Simulation summary

When the surface reaction Zn(C₂H₅)₂* → Zn(C₂H₅)* + C₂H₅* on the (111) facet of Ir precovered with 3.1 acac nm⁻² (1.61 nm² cell, acac: acetylacetonate) is calculated with r2SCAN+rVV10//rev-vdW-DF2 (remark: the same calculation in rev-vdW-DF2 missed its lab check on clean surfaces' barriers; the layer has a lower arrangement that the search missed; the layer rearranges into a higher form than its reference, and a lower one may exist; the search may have missed a lower arrangement of the layer; getting through the layer probably has a higher barrier; it binds differently on the clean surface; the clean surface's cell may differ in width), the transition-state energy relative to that on the clean surface, both referenced to the gas phase is 1.99 eV. When a surface Al atom (bonded to 3 N, and to C of the adsorbate; 1.7 Å below the adsorbate-free surface's top heavy atom) beside intact adsorbed InMe3 on F-covered AlN(0001) (3 F per 4 topmost Al) (adsorbate coverage of 1.00 per nm²) is calculated with r2SCAN ΔSCF on r2SCAN+rVV10 geometries (remark: its lab check passed, but had no case like this; the slab has an unscreened polarization field; partly dissociated, with a bond stretched by over 18%; the slab's own field lowers the top's lines by roughly 0.55 eV against the substrate's; its calibration, in a metal, may not carry over; at best metastable, as a reacted form is lower; a bond of the surface opens), the binding energy E_b of the aluminum 2p3/2 level with respect to the vacuum level of the surface without adsorbates (calibrated to one measured line) is 79.34 eV. We ran r2SCAN meta-GGA on a Zn atom (bonded to 4 O; 3.48 Å from the defect) at an O vacancy (charge 0; the missing O was bonded to 1 In and 2 Zn; nearest metals Zn at 1.4 Å, Zn at 1.7 Å, In at 1.9 Å, Zn at 3.4 Å and Zn at 3.5 Å) in In-Zn-O in the amorphous phase (In:Zn at. ratio 1:1) (remark: such values missed their lab check; a learned potential made the glass) and found that its electric quadrupole interaction constant C_Q(⁶⁷Zn) is 21.2 MHz and its EFG asymmetry parameter η is 0.04. When WF₆ on non-crystalline Si₃N₄ with surface densities of 4.3 F and 4.3 NH per nm² (0.86 intact molecules per nm²) is calculated with r2SCAN+rVV10 (remark: one small patch, and a learned potential made the glass; the surface is metastable, as it has a lower form; at best metastable, as a reacted form is lower in r2SCAN+rVV10), the substrate deformation energy E_def,sub is 0.37 eV, the E_def(adsorbate) is 1.20 eV, the ΔE_int of the deformed adsorbate and slab is -2.10 eV and the nonlocal dispersion contribution to the adsorption energy is -0.36 eV. When the reaction O-H* + GeCl4 + pyridine → O-GeCl3* + pyridine·HCl (first ligand exchange) on α-cristobalite SiO2(101) with 4.9 single silanols per nm² (1.63 nm² cell) is calculated with transition-state theory on r2SCAN+rVV10 (remark: this method missed its lab check on barriers; the products lie above the transition state), the base-10 logarithm of the forward reaction rate constant (s⁻¹) from the adsorbed complex at 100 °C is 5.2, the base-10 logarithm of the forward reaction rate constant (s⁻¹) from the adsorbed complex at 200 °C is 6.5, the base-10 logarithm of the forward reaction rate constant (s⁻¹) from the adsorbed complex at 300 °C is 7.4 and the base-10 logarithm of the forward reaction rate constant (s⁻¹) from the adsorbed complex at 400 °C is 8.0. When an O atom (bonded to 2 In and 2 Ga at 1.94 to 2.27 Å) in amorphous oxide with a metal composition of In:Ga:Zn = 3:2:1 (no defects, quench #4) is calculated with HSE06 on r2SCAN geometries (remark: such values missed their lab check; a learned potential made the glass), the ¹⁷O quadrupolar coupling constant C_Q is 1.89 MHz. When the reaction H2(g) + C2H5* → H* + C2H6(g) (exchange with a surface group; the molecule's H atom bonds to the surface group's C atom, and the rest of the molecule stays on the surface) at a surface In atom on otherwise hydrogen-covered InN(0001) surface (fractional H surface coverage 0.75, In-H at a neighbouring site, slab supercell with 1.30 nm² surface area per side) is calculated with HSE06-D3(BJ)//r2SCAN+rVV10 (remark: not checked against measurements), the activation barrier from the adsorbed state is 1.01 eV, the transition-state energy relative to the separated reactants is 0.81 eV and the reverse activation barrier measured from the adsorbed final state is 1.46 eV. We ran r2SCAN+rVV10 on polar o-HfO₂ co-doped on the cation sublattice with Al (6.25%) and Ta (6.25%) (epitaxially strained to the (001) plane of the polar phase at +2% biaxial strain, in its own lowest-energy orientation, single Hf₂₈Al₂Ta₂O₆₄ SQS) and found that its ECN(Al) is 5.8, its mean bond length of aluminum atoms is 1.967 Å, its ECN(Hf) is 6.4, its mean bond length of hafnium atoms is 2.125 Å, its ECN(Ta) is 6.1 and its mean bond length of tantalum atoms is 2.025 Å. When molybdenum at an interstitial site in tetragonal InAlP₂ (indium aluminum phosphide) [P4̄m2] is calculated with DD-RSH-CAM (remark: a lower state may be missing; less sure for a partly filled d or f shell; a charge may not be stable; this method missed its lab check), the E(3+/2+) - E_VBM is 0.21 eV and the E_CBM - E(3+/2+) is 2.16 eV. We ran r2SCAN meta-GGA on interstitial beryllium (Beᵢ) diffusion in cubic columbium [Im3̄m] (remark: not checked against measurements) and found that its solution energy at the highest saddle point, relative to bulk Be is 2.23 eV. When a single F atom inserted into amorphous Ti₄₇N₃₃O₂₀ (one supercell, highest-energy transition state of the easiest percolating path, with Ti atoms at 1.94, 1.97 and 2.01 Å, ZPE not included) is calculated with PBEsol on rescaled r2SCAN geometries (remark: not checked against measurements; the glass itself settled at a site, which makes this unsure; the glass itself settled at a saddle, which makes this unsure; a most stable site has a host atom moved to another place, and a lower one may have been missed; for H in metallic glasses such barriers are mostly above the measured ones; a learned potential made the glass), the diffusion activation energy is 3.17 eV. We ran r2SCAN meta-GGA on N on S's site next to Nb on Mo's site in 2H-MoS2 [P63/mmc] (2H polytype, at the measured lattice, charge -1, Cs symmetry, local vibrational mode: the highest of 4) and found that its harmonic vibrational frequency is 601 cm⁻¹ and its harmonic frequency ω with nitrogen-15 substituted for the defect's nitrogen-14 atom is 583 cm⁻¹. We ran PBEsol on rescaled r2SCAN geometries on brittle cleavage along a (0001) sheet of Ta solutes occupying Ru lattice sites in hexagonal elemental ruthenium [P6₃/mmc] (15.79 Ta atoms/nm² (1 per primitive in-plane cell), charge-neutral supercell, cleaved between atomic layers 2.13 Å apart) (remark: the same calculation in r2SCAN missed its lab check; may be of another magnetic state) and found that its segregation energy per Ta atom from the bulk to the relaxed fracture surface (negative for an embrittler) is -0.01 eV and its change in relaxed work of separation ΔW_sep/W_sep,0 relative to the pure crystal is -0.5 %. When an O vacancy in amorphous In-Mg oxide (In:Mg = 5:1) (mean over sites) is calculated with r2SCAN meta-GGA (remark: a learned potential made the glass; not checked against measurements; the RPA puts such levels lower in energy; leaves out sites that trap nothing, so probably too deep for the whole film; some of its traps are shallow in r2SCAN, and may ionise in a larger cell), the E_CBM - E(2+/0) is -0.69 eV, the trap depth below E_C of the (+2/0) level, after any downhill migration hop in each charge state is -0.88 eV and the E_C − ε(+2/0), both charge states at one site is -0.42 eV. When Zr–O bond cleavage in Zr(OH)₃-OZr(OH)₃ (a cluster model of ZrO₂) by H₃PO₄ in aqueous solution (4 additional explicit water molecules, 1 M etchant, pathway in which the metal first binds the incoming group) is calculated with LC-ωPBE-D3(BJ)/SMD//B3LYP-D4 (remark: this method missed its lab check; in ωB97M-V/SMD it lies below a neighboring minimum, so is no barrier from that side; includes the metal's uptake of water; the metal may hold too few waters; forms with a further bridge, which can be much lower, were left out), the Gibbs free energy of the second transition state (H transfer) relative to the separated reactants at 25 °C is -113.4 kJ mol⁻¹. When cobalt diffusing by the vacancy mechanism in hexagonal dipalladium silicide [P6̄2m] (at a Pd lattice site with a paired Pd vacancy, rich limits bounded by the pure elements or by spontaneously forming vacancies, no competing compounds included) is calculated with r2SCAN meta-GGA (remark: this method missed its lab check; a lower path may be missing; diffusion in real samples may be far faster), the diffusion activation energy at the equilibrium vacancy concentration under Pd-rich conditions is 2.55 eV and the diffusion activation energy at the equilibrium vacancy concentration under Si-rich conditions is 1.51 eV. We ran r2SCAN+rVV10//rev-vdW-DF2 on scission of surface-bound SiH(CH₃)₃ into surface-bound SiH(CH₃)₂ and CH₃ on Mo(110) predosed with O to 10.7 atoms/nm² (slab area 1.12 × 10⁻¹⁴ cm² per cell) (remark: the same calculation in rev-vdW-DF2 missed its lab check on clean surfaces' barriers; the layer has a lower arrangement that the search missed; a lower path, on which other bonds change too, may exist; further bonds break past the saddle) and found that its activation energy from the adsorbed reactant is 1.79 eV and its transition-state energy referenced to the vapour-phase reactant is 0.48 eV. We ran r2SCAN + T-matrix and Boltzmann transport on a sodium-for-gallium substitution in gallium mononitride (1 × 10^20 defects per cm^3, each with charge +1 and 3 unpaired electrons, no phonon scattering by free carriers) (remark: this method missed its lab check on dopants that give free carriers; the defect's scattering is probably a little low; leaves out scattering by the defect's spin or reorientation; the change in the bonds probably reaches beyond the atoms calculated; sensitive to a small gap between the defect's levels) and found that its κ_lat perpendicular to c at 300 K is 83.8 W/(m K) and its κ_ph(300 K) along c is 84.3 W/(m K). We ran HSE06 on r2SCAN geometries on an O atom (bonded to 3 In and 1 Zn; 3.89 Å from the defect) at interstitial H (charge -1; as H on metal; nearest metals In at 1.8 Å, In at 1.9 Å, Zn at 2.9 Å, In at 3.0 Å and In at 3.2 Å) in In-Zn-O in the amorphous phase (In:Zn at. ratio 2:1) (remark: such values missed their lab check; a learned potential made the glass; usually not the lowest form at this charge) and found that its ¹⁷O quadrupolar coupling constant C_Q is 3.56 MHz. We ran HSE06 hybrid DFT on tetragonal (P42/nmc) ZrO2 with Ge on 6.25% of the cation sites and Ce on 6.25% of the cation sites (stress-free, one quasi-random Zr28Ge2Ce2O64 cell) (remark: not checked against measurements) and found that its minimum pseudocubic lattice parameter is 5.095 Å, its intermediate pseudocubic lattice parameter is 5.127 Å and its max(a_pc, b_pc, c_pc) is 5.129 Å. We ran r2SCAN meta-GGA on Pd2Al3 [P-3m1] (D513 structure, in tension along [2-1-10], other stresses relaxed) (remark: past the first instability in r2SCAN) and found that its lowest phonon frequency at 15% tensile strain (small-supercell wavevectors, translational modes excluded, negative if imaginary) is -1.32 THz and its lowest phonon frequency at 17.5% tensile strain (small-supercell wavevectors, translational modes excluded, negative if imaginary) is -2.36 THz. When a fluorine-for-oxygen substitution paired with a barium-for-hafnium substitution in monoclinic hafnium dioxide (O site type: 3 × Hf at mean 2.08 Å, spin polarization 1 μB at q = +2 and 0 μB at q = +1) is calculated with HISS (remark: the host also self-traps holes; such values missed their lab check), the vertical photoionisation energy for hole release from charge state +2 is 2.61 eV. We ran rev-vdW-DF2 on the reaction Ru(acac)2(CO)2* → Ru(CH3C(O)CC(CH3)O)(acac)(CO)2* + H* on Al-terminated RuAl(100) precovered with 2.5 CH3 per nm² (1.61 nm² cell, acac: acetylacetonate) (remark: the barrier may be far too high, as the path may not begin at the reactant's lowest pose) and found that its d(C–H) at the transition state for the bond being cleaved is 1.52 Å, its ν‡ (magnitude of the imaginary frequency, fixed slab) is 1150 cm⁻¹, its q_Bader(ads) at the TS is -3.15 e and its change in forward activation energy on including zero-point energy is -0.18 eV. When an oxygen self-interstitial paired with an yttrium-for-aluminum substitution in α-aluminium oxide [R3̄c] (charge -1, spin 1/2, about C1 symmetry, nucleus: Al with 7 O at 1.85 to 2.13 Å, 2.0 Å from the atom with the most spin) is calculated with DD-PBE0 on HSE06 geometries (remark: this charge is never the stable one), the quadrupole coupling constant C_Q(²⁷Al) is 3.05 MHz and the Voronoi spin population of the atom is -0.008 electrons. When the reaction SiH₃CH₃* → CH₃* + SiH₃* on Si-terminated tetragonal WSi₂(112) precovered with 18.5 W per nm² (slab area 1.24 × 10⁻¹⁴ cm² per cell) is calculated with harmonic transition-state theory on rev-vdW-DF2 (remark: this method missed its lab check on clean surfaces' barriers; an adsorbed state may be short-lived; the layer is metastable; only an estimate, as no saddle converged; further bonds break past the saddle), the log₁₀(k_−1/s⁻¹), reverse step, per site with θ = 1 for each reacting adsorbate, T = 300 °C is 4.1. When the reaction SiHCl3(g) → SiHCl2* + Cl* (dissociative adsorption; SiHCl2 goes to the Ge atom and Cl to the Sn atom) at the two atoms of one dimer (bare Ge and bare Sn) on otherwise H-terminated Ge(001)-(2×1) (slab model with a 2.56 nm² lateral cell) is calculated with HSE06-D3(BJ)//r2SCAN+rVV10 (remark: r2SCAN+rVV10 missed its lab check on barriers), the activation barrier from the adsorbed state is 0.63 eV, the transition-state energy relative to the separated reactants is 0.01 eV, the reverse barrier height E_b,rev is 1.71 eV and the ΔE‡_overall, largest rise from any state to a subsequent one is 0.63 eV. We ran r2SCAN meta-GGA on cubic cadmium(II) telluride [F4̄3m] (under [100] uniaxial compressive stress) (remark: past the first instability in r2SCAN) and found that its [010] lateral strain at a longitudinal compressive strain of 30% is 12.8 %. When P-site-doped GaP (F-43m) with 3.9×10²⁰ Ge atoms per cm³ (1.56% of that sublattice) (periodically doped with neutral impurities, r2SCAN cell parameters from before doping) is calculated with r2SCAN meta-GGA (remark: not checked against measurements), the mean linear eigenstrain of the cell is 0.072 %, the solute lattice expansion coefficient (linear strain per solute number density) is 1.86 Å3 and the computed energy gap change attributable purely to doping-induced lattice strain is 0.004 eV. When a surface Ta atom (bonded to 10 Ta, and to Cl of the adsorbate; level with the adsorbate-free surface's top heavy atom; one of 4 alike) beside the adsorbed product of the step BCl3 → BCl2* + Cl* on bare (110)-oriented tantalum surface (adsorbate coverage of 0.81 per nm²) is calculated with r2SCAN on r2SCAN+rVV10 geometries (remark: the product may have lower forms), the ground-state QTAIM charge of Ta is 0.04 e, the Bader charge of Ta with the core hole (hole charge included) is -0.63 e and the spread of the Ta 4f7/2 initial-state shifts across like atoms (highest minus lowest) is 0.09 eV. When the reaction O-H* + Sn(OtBu)4 → O-Sn(OtBu)3* + tBuOH (first ligand exchange) on hydroxylated rutile SnO₂(110) with 4.7 on-top OH and 4.7 bridging OH per square nanometre (slab model with a 1.29 nm² lateral cell) is calculated with RPBE//r2SCAN+rVV10 (remark: not checked against measurements; crowded by its periodic images; sensitive to the slab's thickness), the E_ads before reaction (negative = bound) is 2.00 eV. When a substitutional carbon impurity paired with a substitutional bismuth impurity in elemental silicon (total magnetization (μB): 0 for q = +1, 1 for q = 0) is calculated with HISS (remark: such values missed their lab check), the E_abs for electron photoemission to the conduction band from q = 0 (vertical) is 0.92 eV and the vertical transition energy for radiative hole capture, initial charge state 0 is 0.50 eV. We ran r2SCAN meta-GGA on sodium diffusing by the vacancy mechanism in hexagonal niobium diboride [P6/mmm] (on the Nb sublattice, in a pair with one Nb vacancy) (remark: not checked against measurements; the ideal crystal is unstable in this method) and found that its binding energy of the solute–vacancy pair (positive values mean binding) is 0.03 eV.